Computed values

DFT-PBEsol run on orthorhombic Al3GaN2Sb2 (space group Cmm2), S atom occupying a Sb lattice site, 1 out of 8 finished: D(E) averaged from about 0.4 eV below to about 0.4 eV above EF = 0.235 states/eV per atom
DFT (r2SCAN) run on tetragonal RhTi2 (space group I4/mmm), W atom occupying a Rh lattice site, 1 out of 9 finished: D(E) averaged from about 0.4 eV below to about 0.4 eV above EF = 0.800 states/eV per atom
DFT (r2SCAN) run on monoclinic HfS3 (space group P21/m) (remark: doubtful: it includes the strain energy of another functional's geometry) finished: E_f = -1.41 eV/atom
hybrid DFT (HSE06) run on rhombohedral AlIn3Zn2O8 (space group R-3m), neutral vacancy on the O sublattice (next to 3 In and 1 Zn), 28-site supercell finished: mean outward displacement of first-shell atoms from the defect site = -0.076 angstrom, largest host-atom relaxation distance = 0.086 angstrom
DFT (r2SCAN) run on Sc3ZnAl2 (space group P4/mmm), Li substituting for Zn, 1 in 4 finished: D(E) averaged from about 0.4 eV below to about 0.4 eV above EF = 0.544 states/eV per atom
DFT-PBEsol run on trigonal In3Sr9O2 (space group P-3) finished: D(E) averaged from about 0.4 eV below to about 0.4 eV above EF = 0.822 states/eV per atom
DFT-PBEsol run on ordered In0.25Ga0.75Se, sheet (remark: doubtful) finished: valence band maximum below the vacuum level = 5.93 eV
DFT (LDA) run on delafossite AlAgO2 (space group R-3m), Nb atom occupying an Al lattice site, 1 out of 13 (remark: doubtful: it includes the strain energy of another functional's geometry) finished: substitutional energy = 3.75 eV